Formula	Space group	Functional	Formation energy relative to the convex hull [meV per atom]	E_coh per atom [eV per atom]	ρ_calc [g/cm³]	ΔH_f (incl. SOC) [eV per atom]
InGa2Sb3	Cc	r²SCAN+rVV10	7	3.05	5.65	-0.198